crystal; space group; theory; remark; formation energy per atom [eV atom⁻¹]
Cd2Hg2ZnS5; I-4m2; r2SCAN; -; -0.61
MoTiSeTe3; C2/m; TM; doubtful: it includes the strain energy of another functional's geometry; -0.57
NbRh3; Pm-3m; r2SCAN+rVV10; -; -0.58
NiRh2Ta; I4/mmm; r2SCAN; -; -0.45